Simulation summary

cubic Ca2Sb2O7 (No. 227), ion: Cu, by: interstitial, charge: 2, directions: 1 by a search for hops corrected in HSE06 (with a learned potential, which alone relaxed some or all structures) => migration barrier for interstitial Cu²⁺ along the easiest path, by HSE06 2.17 eV